First-principles data

When randomly placed interstitial O atoms in CoSi (P213) (3.1 per 100 lattice sites, begun with parallel moments) is calculated with PBEsol, the typical O–O nearest-neighbor distance is 4.13 Å, the typical interatomic distance from oxygen to the closest cobalt atom is 1.85 Å, the typical interatomic distance from oxygen to the closest silicon atom is 1.72 Å, the typical Co–Co nearest-neighbor distance is 2.66 Å, the typical interatomic distance from cobalt to the closest silicon atom is 2.28 Å and the typical Si–Si nearest-neighbor distance is 2.68 Å.